First-principles data

Compound, Method, net magnetization [μB/atom]
cubic Cu2Te, r²SCAN+rVV10, 0.0